Computed values

[PBEsol+D3(BJ)] PbHg2ZnS4 (space group R3m): effective mass of electrons = 0.15 m_e
[DFT (PBEsol)] Sc2In2YN5 (space group #12): effective mass of electrons = 0.48 m_e
[AK13] Au8SF6 (space group #148) (remark: doubtful: the gap is so narrow that the bands may be inverted): effective mass of electrons = 0.76 m_e
[LDA (VWN)] SrCaO2 (space group R-3m): effective mass of electrons = 0.53 m_e
[r²SCAN+rVV10] Sr2MgSbAs (space group #36): effective mass of electrons = 0.34 m_e
[HSE06 hybrid DFT] AgZn2GaTe4 (space group #121): effective mass of electrons = 0.11 m_e
[r2SCAN meta-GGA] AlPS2Se2 (space group #1): effective mass of electrons = 0.77 m_e
[DFT (PBEsol)] BaInO6I (space group #149): effective mass of electrons = 0.52 m_e
[r2SCAN meta-GGA] Cs2AuCl (space group #123): effective mass of electrons = 0.38 m_e
[r2SCAN meta-GGA] C5As4 (space group #161): effective mass of electrons = 3.03 m_e
[rSCAN] HfAuGa (space group #216): effective mass of electrons = 0.41 m_e
[AM05] MgZnSe2 (space group R-3m) (remark: doubtful: the gap is so narrow that the bands may be inverted): effective mass of electrons = 0.22 m_e
[AM05] Ag4Cd2Si2SeS7 (space group Pm): effective mass of electrons = 0.18 m_e
[r2SCAN meta-GGA] MgZn3S2Te2 (space group #38): effective mass of electrons = 0.18 m_e
[HSE06 hybrid DFT] Cd2HgZn3Te6 (space group #156): effective mass of electrons = 0.09 m_e
[TASK] RbAuH2 (space group #166): effective mass of electrons = 0.63 m_e
[DFT (PBEsol)] CdAgCl3 (space group P-31m): effective mass of electrons = 0.31 m_e
[r2SCAN meta-GGA] Ga5P3As2 (space group #8) (remark: doubtful): effective mass of electrons = 0.26 m_e
[PBEsol+D3(BJ)] MgGa4As4Se (space group #160): effective mass of electrons = 0.05 m_e
[r2SCAN meta-GGA] KSrP (space group F-43m): effective mass of electrons = 0.25 m_e
[r2SCAN meta-GGA] NaAuPbTe2 (space group P2/c): effective mass of electrons = 0.30 m_e
[DFT-LDA] AgCuAl2Te4 (space group #121): effective mass of electrons = 0.10 m_e
[r2SCAN meta-GGA] MgZnTiSnO6 (space group #146) (remark: doubtful): effective mass of electrons = 1.11 m_e
[WC] SnSiS2Se2 (space group #5) (remark: doubtful): effective mass of electrons = 0.85 m_e
[DFT-LDA] Ba2CdO3 (space group #71): effective mass of electrons = 0.33 m_e
[r2SCAN meta-GGA] B5P3AsSb (space group #160) (remark: doubtful: the gap is so narrow that the bands may be inverted): effective mass of electrons = 0.33 m_e
[r2SCAN meta-GGA] KSrSb (space group #194): effective mass of electrons = 0.33 m_e
[r²SCAN+D3(BJ)] As2OS2 (space group P1): effective mass of electrons = 0.32 m_e
[DFT-LDA] Ir2SbAsSe2 (space group P21): effective mass of electrons = 0.36 m_e
[r2SCAN meta-GGA] Ga3Al2BAs6 (space group #156): effective mass of electrons = 0.09 m_e
[r2SCAN meta-GGA] Ba2HfMnO6 (space group #225) (remark: not the ground state; doubtful): effective mass of electrons = 0.55 m_e
[r²SCAN+D3(BJ)] Hf3S5Se (space group R3): effective mass of electrons = 0.60 m_e